{"compound": "clean (111) surface of platinum", "system": "surface Pt atom (bonded to 9 Pt, and to I of the adsorbate; level with the adsorbate-free surface's top heavy atom; one of 6 alike) beside reacted SiH2I2 (split into SiH (on Pt), H (on Pt) and 2 × I (on Pt)), coverage 0.94 per nm²", "method": "r2SCAN ΔSCF on r2SCAN+rVV10 geometries", "remark": "its lab check passed, but had no case like this; other products may be lower", "Pt 4f7/2 core-level binding energy relative to E_F (calibrated against one experimental peak) [eV]": 71.00, "Pt 4f7/2 BE shift from the substrate signal [eV]": -0.06, "initial-state Pt 4f7/2 chemical shift referenced to the substrate signal [eV]": -0.20, "final-state contribution to the Pt 4f7/2 core-level shift relative to the substrate peak [eV]": 0.14}